First-principles data

Ba2 Mg4 Pb1 Sb3 [P-4m2] / PW91 (remark: doubtful: it includes the strain energy of another functional's geometry) / energy of mixing ΔE_mix (reference states: BaMg2Pb2 and BaMg2Sb2, both in space group P4/nmm) 8.091 meV per atom
Ba2 Mg4 Pb3 Sb1 [P-4m2] / vdW-DF-C09 (remark: doubtful: it includes the strain energy of another functional's geometry) / energy of mixing ΔE_mix (reference states: BaMg2Pb2 and BaMg2Sb2, both in space group P4/nmm) 3.146 meV per atom
Ba1 Mg2 Pb1 Sb1 [Pmm2] / PET-OMat-S (machine-learned potential) (remark: doubtful: the cell and its end members may not have kept one structure) / energy of mixing ΔE_mix (reference states: BaMg2Pb2 and BaMg2Sb2, both in space group P4/nmm) -0.599 meV per atom